Within DFT-PBEsol, NaLiLu2O4 (space group I-4m2) is found to have a cell parameter a of 4.399 Å, a lattice parameter c of 9.878 Å, a ρ of 7.710 g/cc and an average distance from each atom to its closest neighbor of 2.208 Å.

Within DFT-r2SCAN, AgHfS2 (space group R3m) is found to have a heat of formation of -1.10 eV atom⁻¹.